DFT results

Task: estimate the RPBE on r²SCAN+rVV10 geometries result for one Pb atom on free-standing monolayer 1T-HfSe2 with one Se vacancy in the upper face (remark: not checked against measurements; may not be converged; assumes that the spin changes freely).
Answer: ΔE‡ for downward passage through the sheet, relative to the landing site on the upper face 3.81 eV and E_a for penetration of the sheet from below, from the landing site 2.71 eV

Task: estimate the r²SCAN+rVV10 result for Li on free-standing 1L h-BN with a V_B under +4% biaxial strain (tensile) (remark: not checked against measurements; leaving the opening costs more).
Answer: E_b for penetration through the sheet, from the landing site 0.92 eV